First-principles data

substitutional tungsten on an iridium site in a-Ir45Ta55, averaged over sites by PBEsol on r²SCAN geometries (remark: not checked against measurements; a learned potential made the glass; only 2 sites gave a value; sites were chosen for an easy hop of the host's atom) -> Eb(solute–V_Ir), neighbouring pair, positive for attraction -0.19 eV, hopping barrier to a neighbouring vacant Ir site 1.03 eV
substitutional aluminum on an iridium site in a-Ir45Ta55, averaged over sites by PBEsol on r²SCAN geometries (remark: not checked against measurements; a learned potential made the glass; only 2 sites gave a value; sites were chosen for an easy hop of the host's atom) -> Eb(solute–V_Ir), neighbouring pair, positive for attraction -0.29 eV, hopping barrier to a neighbouring vacant Ir site 0.93 eV